First-principles data

Q: What does phonons alone in r²SCAN, at 300 K give for ThZn4 [I4/mmm]?
A: The electron mean free path λ at 300 K (r2SCAN) is 7.1 nm.

Q: What does HSE06+D3 give for InGaS<sub>3</sub> [Cmc2<sub>1</sub>]?
A: The mean atomic volume is 21.5 A^3/atom.